compound	symmetry	system	method	remark	result
hexagonal WMoS2Te2	P-6m2, No. 187	-	rev-vdW-DF2	doubtful	Hill shear modulus 23.13 GPa; Hill Young's modulus EH 60.26 GPa; elastic stiffness coefficient c11 128.8 GPa; elastic stiffness coefficient c12 91.32 GPa; elastic stiffness coefficient c13 12.31 GPa; elastic stiffness coefficient c33 53.68 GPa
ferroelectric LiNbO3(11-20) slab	-	7.7 Å slab	PBEsol	-	ionisation energy 7.19 eV